Computed values

Formula & Space group & System & Method & Remark & Result \\
\hline
GaN & - & complex of a manganese-for-gallium substitution and interstitial beryllium (Mn_{Ga}–Be_{i}), charge +1, Cs symmetry, local vibrational mode: the 2nd highest of 7 & DFT-r2SCAN & - & harmonic wavenumber ν̃ 787 cm⁻¹ \\
monoclinic ZrO2 & - & complex of a germanium-for-zirconium substitution and a silicon-for-zirconium substitution (Ge_{Zr}–Si_{Zr}), charge 0, C1 symmetry, local vibrational mode: the 2nd highest of 2, mainly a stretch of O-Si & DFT-r2SCAN & its lab check passed, but had no case like this & harmonic wavenumber ν̃ 875 cm⁻¹; harmonic LVM frequency ω with ³⁰Si instead of ²⁸Si as the defect Si atom 867 cm⁻¹; ¹⁸O-labelled mode wavenumber in the harmonic approximation (label replacing one ¹⁶O at 1.65 Å from the Si of the defect) 850 cm⁻¹ \\
hydroxylated h-La2O3(0001) slab carrying 10.0 OH groups per nm² & - & band of the bend of OH bonded to three La (the highest in wavenumber of 3 such; one mode per cell) at the reacting site before the step O-H* + MoO2Cl2 → O-MoO2Cl* + HCl, A_cell = 1.2 nm² & rev-vdW-DF2 & such values missed their lab check in r2SCAN+rVV10; one of several forms of this termination & band position (harmonic approximation) 731 cm⁻¹ \\
alpha-cristobalite SiO2 (101) surface carrying 4.9 × 10¹⁴ single silanols/cm² & - & band of the torsion of OH bonded to Ge (mixed with the torsion of OH bonded to Si; the lower in wavenumber of 2 such; one mode per cell) at the reacting site after the step Ge-O-H* + Hf(NMe2)4 → Ge-O-Hf(NMe2)3* + HNMe2 (earlier: GeCl4 binds at O-H and loses Cl as HCl, then H2O replaces the grafted group's Cl with OH, releasing HCl (three times)), A_cell = 1.6 nm² & DFT-PBEsol & such values missed their lab check in r2SCAN+rVV10; the product may have lower forms; less sure, as it couples to atoms that were held & band position (harmonic approximation) 631 cm⁻¹ \\
pristine Ge(100) in the p(2×2) asymmetric-dimer structure & - & band of the Mo-O stretch of O bonded to Ge and Mo (one mode per cell) at the reacting site before the step MoO2Cl* → MoO2* + Cl* (earlier: MoO2Cl2 dissociates at its bond to Cl), A_cell = 1.3 nm² & r2SCAN+rVV10 & - & band position (harmonic approximation) 696 cm⁻¹ \\
hydroxylated monoclinic HfO2(-111), with 2.3 terminal OH and 2.3 bridging OH per nm² & - & band of the bend of CH bonded to two C and Ru (the 5th highest in wavenumber of 6 such; 2 modes per cell) at the reacting site after the step O-H* + RuCp2 → O-Ru(C5H5)* + CpH, 1.3 nm² cell & DFT-PBEsol & such values missed their lab check in r2SCAN+rVV10; the product may have lower forms & intensity-weighted ⟨ν̃_harm⟩ 897 cm⁻¹ \\
adsorbate-free Ir(111) & - & band of the symmetric N-C stretch of CH3 bonded to N (4 modes per cell) at the reacting site after the step Hf(NMe2)4 → Hf(NMe2)3* + NMe2*, A_cell = 1.0 nm² & r2SCAN+rVV10 & such values missed their lab check in r2SCAN+rVV10; the product may have lower forms & intensity-weighted ⟨ν̃_harm⟩ 959 cm⁻¹; harmonic frequency of the deuterated isotopologue (D replacing H) 833 cm⁻¹ \\
adsorbate-free Rh(111) & - & band of the rock of CH3 bonded to N (the highest in wavenumber of 3 such; one mode per cell) at the reacting site before the step NMe2* + H* → HNMe2 (earlier: HNMe2 dissociates at a bond to H), A_cell = 1.0 nm² & r2SCAN+rVV10 & such values missed their lab check in r2SCAN+rVV10 & band position (harmonic approximation) 1201 cm⁻¹; harmonic frequency of the deuterated isotopologue (D replacing H) 1048 cm⁻¹ \\
(110)-oriented silicon with hydrogen surface termination outside the reaction site & - & loss peak (mostly the Si-H stretch of SiH bonded to three Si) in the infrared difference spectrum (after less before, reacting groups only, field normal to the surface, 20 cm-1 line width) of the step PH3(g) → PH2* + H* (at two bonded surface atoms (bare Ge and bare Ge)), A_cell = 1.3 nm² & r2SCAN+rVV10 & the product may have lower forms & band position (harmonic approximation) 2138 cm⁻¹ \\
C & Fd-3m & interstitial N, charge 0, C2v symmetry, local vibrational mode: the 2nd highest of 2 & HSE06 at r2SCAN's lattice & - & harmonic wavenumber ν̃ 1498 cm⁻¹ \\
ZnSe & - & complex of an aluminum-for-zinc substitution and a nitrogen-for-selenium substitution (Al_{Zn}–N_{Se}), charge 0, C3v symmetry, local vibrational mode: the 2nd highest of 4, 2-fold degenerate & RPBE at r2SCAN's lattice & - & harmonic mode frequency ω (64-site supercell, Brillouin zone sampled at one point) 477 cm⁻¹ \\
hydroxylated α-Al2O3(0001) with a bridging OH density of 15.3 nm⁻² & - & band of the O-H stretch of OH bonded to two Al (the lower in wavenumber of 2 such; 3 modes per cell) at the reacting site before the step Ru(dmbd)(CO)3 → Ru(dmbd)(CO)2* + CO (dmbd = 2,3-dimethylbutadiene), A_cell = 1.4 nm² & DFT-PBEsol & such values missed their lab check in r2SCAN+rVV10 & intensity-weighted ⟨ν̃_harm⟩ 3675 cm⁻¹ \\
GaAs & - & complex of a beryllium-for-gallium substitution and a nitrogen-for-arsenic substitution (Be_{Ga}–N_{As}), charge -1, C3v symmetry, local vibrational mode: the 2nd highest of 4, shared by the defect's N and Be, 2-fold degenerate & DFT-r2SCAN & - & harmonic wavenumber ν̃ 474 cm⁻¹; harmonic mode frequency ω (64-site supercell, Brillouin zone sampled at one point) 480 cm⁻¹; ν̃_harm (¹⁴N → ¹⁵N at the defect's N) 463 cm⁻¹ \\
adsorbate-free Ru(0001) & - & band of the symmetric Ru-N stretch of NH2 bonded to two Ru (2 modes per cell) at the reacting site after the step N2H4 → NH2* + NH2* (N2H4 dissociates at its N-N bond), A_cell = 1.0 nm² & r2SCAN+rVV10 & such values missed their lab check in r2SCAN+rVV10; the product may have lower forms & intensity-weighted ⟨ν̃_harm⟩ 509 cm⁻¹; harmonic frequency of the deuterated isotopologue (D replacing H) 481 cm⁻¹ \\
cubic Y2O3 & Ia-3, #206 & complex of an aluminum-for-yttrium substitution and a nitrogen-for-oxygen substitution (Al_{Y}–N_{O}), charge +2, C1 symmetry, local vibrational mode: the highest of 5, mainly a stretch of O-N & RPBE at r2SCAN's lattice & its lab check passed, but had no case like this & harmonic wavenumber ν̃ 925 cm⁻¹ \\
amorphous InGaZnO4 surface carrying 6.9 × 10¹⁴ OH/cm² & - & band of the rock of CH3 bonded to Si (mixed with the antisymmetric Si-C stretch of CH3 bonded to Si; the 3rd highest in wavenumber of 3 such; one mode per cell) at the reacting site before the step O-H* + O-SiMe2(NMe2)* → (O)2SiMe2* + HNMe2 (earlier: SiMe2(NMe2)2 binds at O-H and loses NMe2 as HNMe2), A_cell = 1.2 nm² & rev-vdW-DF2 & such values missed their lab check in r2SCAN+rVV10; one small patch, and a learned potential made the glass & band position (harmonic approximation) 676 cm⁻¹ \\
O-terminated TiN(111) (a full O layer at the next N sites) with H on 1/3 of the O atoms & - & band of the Si-O stretch of O bonded to Si and three Ti (mixed with the symmetric Ti-O stretch of O bonded to Si and three Ti; one mode per cell) at the reacting site after the step O-H* + SiMe3(NMe2) → O-SiMe3* + HNMe2, A_cell = 0.9 nm² & rev-vdW-DF2 & such values missed their lab check in r2SCAN+rVV10; an idealized termination; the product may have lower forms & band position (harmonic approximation) 706 cm⁻¹ \\
4H-SiC & - & complex of a scandium-for-silicon substitution and interstitial oxygen (Sc_{Si}–O_{i}), 4H polytype, charge -1, Cs symmetry, local vibrational mode: the 2nd highest of 3, mostly of atoms other than the defect's O & DFT-r2SCAN & may lie within the host's longitudinal optical band & harmonic wavenumber ν̃ 1007 cm⁻¹; harmonic vibrational frequency with carbon-13 substituted for carbon-12 at a neighbouring site 1.41 Å from the defect's oxygen atom 980 cm⁻¹ \\
HfZrO4 & Pc, #7 & complex of a magnesium-for-hafnium substitution and a silicon-for-hafnium substitution (Mg_{Hf}–Si_{Hf}), polar orthorhombic phase, Hf and Zr in alternate (001) planes, charge -2, C1 symmetry, local vibrational mode: the 2nd highest of 3 & DFT-r2SCAN & its lab check passed, but had no case like this & harmonic wavenumber ν̃ 889 cm⁻¹; harmonic LVM frequency ω with ³⁰Si instead of ²⁸Si as the defect Si atom 878 cm⁻¹; ¹⁸O-labelled mode wavenumber in the harmonic approximation (label replacing one ¹⁶O at 1.64 Å from the Si of the defect) 872 cm⁻¹ \\
InP & - & complex of a phosphorus-on-indium antisite and a sulfur-for-phosphorus substitution (P_{In}–S_{P}), charge +1, C3v symmetry, local vibrational mode: the 2nd highest of 6 found about its light atoms & DFT-r2SCAN & further local modes may be missing & harmonic wavenumber ν̃ 364 cm⁻¹; harmonic mode frequency ω (64-site supercell, Brillouin zone sampled at one point) 366 cm⁻¹ \\
zinc-blende SiGe & F-43m & B on Ge's site next to interstitial O, an ordered alloy, charge -1, Cs symmetry, local vibrational mode: the 2nd highest of 11 & HSE06 at r2SCAN's lattice & - & harmonic mode frequency ω (64-site supercell, Brillouin zone sampled at one point) 780 cm⁻¹ \\
β-Si3N4(0001) with 6.0 NH2 and 6.0 NH per nm² & - & band of the antisymmetric Hf-N stretch of NH2 bonded to Hf (2 modes per cell) at the reacting site after the step N-HfCl(NH2)2* + NH3 → N-Hf(NH2)3* + HCl (earlier: HfCl4 binds at N-H and loses Cl as HCl, then NH3 replaces the grafted group's Cl with NH2, releasing HCl (twice)), 1.5 nm² cell & DFT-PBEsol & such values missed their lab check in r2SCAN+rVV10; the product may have lower forms; less sure, as it couples to atoms that were held & intensity-weighted ⟨ν̃_harm⟩ 506 cm⁻¹ \\
adsorbate-free Mo(110) & - & band of the symmetric Mo-F stretch of F bonded to three Mo (one mode per cell) at the reacting site before the step F* + SiMe3* → SiMe3F (earlier: SiMe3F dissociates at its bond to F), A_cell = 1.1 nm² & r2SCAN+rVV10 & such values missed their lab check in r2SCAN+rVV10 & band position (harmonic approximation) 401 cm⁻¹; harmonic frequency of the deuterated isotopologue (D replacing H) 401 cm⁻¹ \\